DFT results

Calculations on neutral N at an interstitial site in Sb2 Ti6 V1 [P6̄2m, hexagonal] (simulation box of 27 atoms) with DFT-LDA yield an electronic DOS in a window of about ±0.4 eV centered on the Fermi energy of 1.017 states/eV per atom.

With rVV10, we obtain for Pt incorporated on the Fe sublattice (next to 4 Al and 4 Fe) in D03 Fe₃Al (4.17% Pt-doped) an electronic DOS in a window of about ±0.4 eV centered on the Fermi energy of 0.961 states/eV per atom, a spin polarization around the Fermi energy of -23.46 %, a total spin magnetic moment of the cell of 45.42 μ_B and a largest local spin magnetic moment μ_spin of 2.443 μ_B.

Calculations on Ga incorporated on the Ir sublattice in Ir1 Nb3 [Pm3̄n, cubic] (25% Ga-doped) with GGA-PBEsol yield an electronic DOS in a window of about ±0.4 eV centered on the Fermi energy of 0.882 states/eV per atom.

With HSE, we obtain for MgCeSn2 [I-42m] an electronic DOS in a window of about ±0.4 eV centered on the Fermi energy of 0.212 states/eV per atom, a spin polarization around the Fermi energy of 5.97 % and a largest local spin magnetic moment μ_spin of 0.989 μ_B.

Calculations on a neutral Te-site vacancy (site 5 of 5) in Mo2 S3 Te5 V2 [P3m1, trigonal] (simulation box of 36 atoms) with r²SCAN+rVV10 yield an electronic DOS in a window of about ±0.4 eV centered on the Fermi energy of 0.225 states/eV per atom, a spin polarization around the Fermi energy of 16.59 %, a total spin magnetic moment of the cell of 7.977 μ_B and a largest local spin magnetic moment μ_spin of 1.703 μ_B.

Calculations on a neutral Ca self-interstitial in Ca2 Ga1 Pt4 Sn3 [P4̄m2, tetragonal] (simulation box of 30 atoms) with HSE yield an electronic DOS in a window of about ±0.4 eV centered on the Fermi energy of 0.328 states/eV per atom.

With GGA-PBEsol, we obtain for Sc incorporated on the Zr sublattice (site 1 of 2) in Hf3 N8 Ta1 Zr4 [R3̄m, rhombohedral] (1 of 8 replaced) an electronic DOS in a window of about ±0.4 eV centered on the Fermi energy of 0.315 states/eV per atom.

With SG4, we obtain for Cd1 Pd2 Pt2 Sc2 Zn1 [P4̄m2, tetragonal] an electronic DOS in a window of about ±0.4 eV centered on the Fermi energy of 0.447 states/eV per atom.

Calculations on B6 Hf1 Sc2 [P6/mmm, hexagonal] with HSE yield an electronic DOS in a window of about ±0.4 eV centered on the Fermi energy of 0.202 states/eV per atom.

With HSE, we obtain for Pd incorporated on the Cu sublattice in Cu1 Ni1 Sc1 [I4mm, tetragonal] (1 of 9 replaced) an electronic DOS in a window of about ±0.4 eV centered on the Fermi energy of 0.492 states/eV per atom.

Calculations on Al2 Cu2 Pt3 [R3m, rhombohedral] with r²SCAN+SOC yield an electronic DOS in a window of about ±0.4 eV centered on the Fermi energy of 0.431 states/eV per atom.

With HSE12s, we obtain for As15 Cu12 Pb1 Pt4 Sr8 [I4̄m2, tetragonal] an electronic DOS in a window of about ±0.4 eV centered on the Fermi energy of 0.313 states/eV per atom.